Simulation summary

1. the gas-phase reaction PMe2(OtBu) → PMe2 + OtBu: a collision-limit estimate on r2SCAN-D4//PBE0-D3(BJ) (remark: not checked against measurements) log10 of an upper bound on the high-pressure rate constant in s⁻¹ (200 °C) -16.4, log10 of an upper bound on the high-pressure rate constant in s⁻¹ (300 °C) -10.1, log10 of an upper bound on the high-pressure rate constant in s⁻¹ (400 °C) -5.6
2. gas-phase reaction Zr(MeCp)(OtBu)3 → Zr(MeCp)(OtBu)2 + OtBu: a collision-limit estimate on ωB97M(2)//PBE0-D3(BJ) (remark: not checked against measurements) log10 of an upper bound on the high-pressure rate constant in s⁻¹ (200 °C) -30.5, log10 of an upper bound on the high-pressure rate constant in s⁻¹ (300 °C) -21.6, log10 of an upper bound on the high-pressure rate constant in s⁻¹ (400 °C) -15.4